rev-vdW-DF2 run on I adatom on Ru(0001) already carrying 5.9 CH₃ species/nm², 1.02 nm² cell finished: Bader charge on the adsorbate (net) = -0.20 e, work-function difference between the surface with and without the adsorbate = 0.36 eV, highest unscaled harmonic adsorbate frequency ω_max = 124 cm⁻¹
rev-vdW-DF2 run on SiH₂OC(CF₃)(CHC(CF₃)(O)) surface species on Rh(100) (remark: some starts fell apart, so it may be short-lived) finished: Bader charge on the adsorbate (net) = -0.43 e, ΔΦ_ads at an area of 1.82 nm² per adsorbate = 0.16 eV, highest unscaled harmonic adsorbate frequency ω_max = 3084 cm⁻¹
rev-vdW-DF2 run on CHCCCO/Ir(100) finished: Bader charge on the adsorbate (net) = -0.59 e, ΔΦ_ads at an area of 1.19 nm² per adsorbate = -0.01 eV, highest unscaled harmonic adsorbate frequency ω_max = 3024 cm⁻¹
rev-vdW-DF2 run on SiH3SiHSiH3 adsorbed on Si-terminated NiSi2(111) precovered with 15.6 Si per nm², 1.15 nm² cell (remark: the surface itself rearranges; the layer rearranges into a lower form than its reference) finished: Bader charge on the adsorbate (net) = 0.10 e, work-function difference between the surface with and without the adsorbate = -0.44 eV, highest unscaled harmonic adsorbate frequency ω_max = 2153 cm⁻¹
rev-vdW-DF2 run on adsorbed CHOH on Mo(321) with preadsorbed N(CH₃)₂ at 3.6 per nm², 1.11 nm² cell (remark: an adsorbed state may be short-lived) finished: Bader charge on the adsorbate (net) = -0.82 e, work-function difference between the surface with and without the adsorbate = -0.01 eV, highest unscaled harmonic adsorbate frequency ω_max = 3092 cm⁻¹
rev-vdW-DF2 run on Al(acac) adsorbed on Al-terminated Ni2Al3(10-11), acac: acetylacetonate finished: Bader charge on the adsorbate (net) = -1.62 e, ΔΦ_ads at an area of 1.21 nm² per adsorbate = -0.23 eV, highest unscaled harmonic adsorbate frequency ω_max = 3060 cm⁻¹
rev-vdW-DF2 run on SiHI2 adsorbed on Si-terminated CoSi2(111) precovered with 3.4 acac per nm², 1.49 nm² cell, acac: acetylacetonate (remark: a pose with a barely broken bond is lower; an adsorbed state may be short-lived; the layer has a lower arrangement that the search missed) finished: Bader charge on the adsorbate (net) = -0.43 e, work-function difference between the surface with and without the adsorbate = 0.40 eV, highest unscaled harmonic adsorbate frequency ω_max = 2275 cm⁻¹
rev-vdW-DF2 run on SiH3CH3 adsorbed on Ni/Si-terminated NiSi(111) precovered with 6.9 Cl per nm², 1.16 nm² cell finished: Bader charge on the adsorbate (net) = 0.14 e, work-function difference between the surface with and without the adsorbate = -0.54 eV, highest unscaled harmonic adsorbate frequency ω_max = 3053 cm⁻¹